Simulation summary

Formula	Space group	Case	Theory	Result
tetragonal MnCo4Al5	P4/mmm	+0.75% strain applied along the [100] axis	PBEsol+DMFT	largest long-lived d-shell local moment in the paramagnetic state 1.996 μB; maximum equal-time d-shell moment 2.589 μB
monoclinic LiLa2RuO6	C2/m	(001) in-plane biaxial strain of -1.2%	PBEsol+DMFT	largest long-lived d-shell local moment in the paramagnetic state 2.287 μB; maximum equal-time d-shell moment 2.616 μB
trigonal molybdenum(IV) selenide	P-3m1	-	PBEsol+DMFT	largest long-lived d-shell local moment in the paramagnetic state 0.091 μB; maximum equal-time d-shell moment 1.783 μB; quasiparticle mass renormalization 1.103
Ni3Co3Ga2	Pmmm	+2.4% biaxial strain in the (001) plane	PBEsol+DMFT	largest long-lived d-shell local moment in the paramagnetic state 1.045 μB; maximum equal-time d-shell moment 1.642 μB; quasiparticle mass renormalization 2.551
CrGeAl2	I4/mmm	+3.6% shear strain between [100] and [001]	PBEsol+DMFT	largest long-lived d-shell local moment in the paramagnetic state 1.823 μB; maximum equal-time d-shell moment 2.567 μB
cubic Ni7Sn	Fm-3m	under 4.5 GPa pressure	PBEsol+DMFT	largest long-lived d-shell local moment in the paramagnetic state 0.284 μB; maximum equal-time d-shell moment 1.049 μB; quasiparticle mass renormalization 1.994
tetragonal manganese mononitride	I4/mmm	(100) in-plane biaxial strain of +1%	PBEsol+DMFT	largest long-lived d-shell local moment in the paramagnetic state 3.389 μB; maximum equal-time d-shell moment 3.623 μB
monoclinic Sn2MnSe3S3	Cm	-	PBEsol+DMFT	largest long-lived d-shell local moment in the paramagnetic state 3.455 μB; maximum equal-time d-shell moment 3.658 μB
tetragonal TiCo5As	P4/mmm	-	PBEsol+DMFT	largest long-lived d-shell local moment in the paramagnetic state 0.604 μB; maximum equal-time d-shell moment 1.601 μB; quasiparticle mass renormalization 1.775
tetragonal CaTiRhP2	I-4m2	-	PBEsol+DMFT	largest long-lived d-shell local moment in the paramagnetic state 0.278 μB; maximum equal-time d-shell moment 1.655 μB; quasiparticle mass renormalization 1.172
MnZnGa4O8	F-43m	-	PBEsol+DMFT	largest long-lived d-shell local moment in the paramagnetic state 4.832 μB; maximum equal-time d-shell moment 4.849 μB
cubic Sr2FeZnO6	Fm-3m	under 6 GPa pressure	PBEsol+DMFT	largest long-lived d-shell local moment in the paramagnetic state 2.864 μB; maximum equal-time d-shell moment 3.134 μB
monoclinic FePt5	C2/m	(100) in-plane biaxial strain of -2%	PBEsol+DMFT	largest long-lived d-shell local moment in the paramagnetic state 2.870 μB; maximum equal-time d-shell moment 3.019 μB
rhombohedral Ca4RuO6	R-3c	-0.8% strain applied along the [0001] axis	PBEsol+DMFT	largest long-lived d-shell local moment in the paramagnetic state 1.678 μB; maximum equal-time d-shell moment 2.042 μB
orthorhombic ordered Sr0.5Ca0.5PdO3	Amm2	-2.4% strain applied along the [010] axis	PBEsol+DMFT	largest long-lived d-shell local moment in the paramagnetic state 0.028 μB; maximum equal-time d-shell moment 1.114 μB
trigonal Fe7Co2	P-3m1	(0001) in-plane biaxial strain of +1.5%	PBEsol+DMFT	largest long-lived d-shell local moment in the paramagnetic state 2.086 μB; maximum equal-time d-shell moment 2.496 μB
Rb2KRuF6	Fm-3m	-	PBEsol+DMFT	largest long-lived d-shell local moment in the paramagnetic state 0.959 μB; maximum equal-time d-shell moment 1.228 μB
hexagonal triiron nitride	P-6m2	-	PBEsol+DMFT	largest long-lived d-shell local moment in the paramagnetic state 1.386 μB; maximum equal-time d-shell moment 2.238 μB; quasiparticle mass renormalization 2.295
orthorhombic ZrNb3Si2	Fmm2	(010) in-plane biaxial strain of -1%	PBEsol+DMFT	largest long-lived d-shell local moment in the paramagnetic state 0.117 μB; maximum equal-time d-shell moment 1.744 μB; quasiparticle mass renormalization 1.083
1T-molybdenum(IV) sulfide	P-3m1	under 2 GPa pressure	PBEsol+DMFT	largest long-lived d-shell local moment in the paramagnetic state 0.081 μB; maximum equal-time d-shell moment 1.764 μB; quasiparticle mass renormalization 1.092
tetragonal Zr3Fe2Cu	P4/mmm	-	PBEsol+DMFT	largest long-lived d-shell local moment in the paramagnetic state 0.366 μB; maximum equal-time d-shell moment 1.738 μB; quasiparticle mass renormalization 1.307
hexagonal BaCo2Si	P63/mmc	(0001) in-plane biaxial strain of -1.2%	PBEsol+DMFT	largest long-lived d-shell local moment in the paramagnetic state 0.407 μB; maximum equal-time d-shell moment 1.396 μB; quasiparticle mass renormalization 1.634
rhombohedral Fe2Co5	R-3m	-	PBEsol+DMFT	largest long-lived d-shell local moment in the paramagnetic state 1.543 μB; maximum equal-time d-shell moment 2.291 μB; quasiparticle mass renormalization 2.594
tetragonal WPdNi2Ge2	P4mm	-	PBEsol+DMFT	largest long-lived d-shell local moment in the paramagnetic state 0.089 μB; maximum equal-time d-shell moment 0.982 μB; quasiparticle mass renormalization 1.194
tetragonal BaLaMn2S5	P4/mmm	(001) in-plane biaxial strain of -1.5%	PBEsol+DMFT	largest long-lived d-shell local moment in the paramagnetic state 3.804 μB; maximum equal-time d-shell moment 3.937 μB
tetragonal FeCu4Ni4	I4/mmm	-	PBEsol+DMFT	largest long-lived d-shell local moment in the paramagnetic state 2.526 μB; maximum equal-time d-shell moment 2.716 μB
tetragonal V4CrMn	P4/mmm	(100) in-plane biaxial strain of +2.4%	PBEsol+DMFT	largest long-lived d-shell local moment in the paramagnetic state 0.233 μB; maximum equal-time d-shell moment 1.956 μB; quasiparticle mass renormalization 1.270
tetragonal SrNbPO2	P4/mmm	-	PBEsol+DMFT	largest long-lived d-shell local moment in the paramagnetic state 0.000 μB; maximum equal-time d-shell moment 1.490 μB
Zr2VCr2N5	R3m	on the lattice of Ti2VCr2N5	PBEsol+DMFT	largest long-lived d-shell local moment in the paramagnetic state 1.767 μB; maximum equal-time d-shell moment 2.361 μB
V3Al2C2N3	R3m	-	PBEsol+DMFT	largest long-lived d-shell local moment in the paramagnetic state 0.671 μB; maximum equal-time d-shell moment 1.881 μB; quasiparticle mass renormalization 1.513
Fe3Co4Si2	P-3m1	-	PBEsol+DMFT	largest long-lived d-shell local moment in the paramagnetic state 2.457 μB; maximum equal-time d-shell moment 2.681 μB
TiCo	Pm-3m	-	PBEsol+DMFT	largest long-lived d-shell local moment in the paramagnetic state 0.413 μB; maximum equal-time d-shell moment 1.625 μB; quasiparticle mass renormalization 1.583